Simulation summary

self-diffusion along a grain boundary in fcc Au (Σ9 symmetric tilt, plane (114), axis [11̄0]) / DFT-PBEsol (remark: the same calculation in r2SCAN missed its lab check; may depend on the cell's width) / gold self-interstitial migration barrier, [221̄] direction 0.47 eV